| Formula | Symmetry | Theory | Remark | Top optical phonon [cm⁻¹] |
|---|---|---|---|---|
| trigonal In3Al3PAs5 | P3m1, No. 156 | GGA-PBEsol | without LO-TO splitting | 423 |